First-principles data

crystal; space group; method; formation energy referenced to the F-43m phases of LiZnP and LiZnAs [meV atom⁻¹]
Li2Zn2AsP; P-4m2; GGA-PBE; 5.453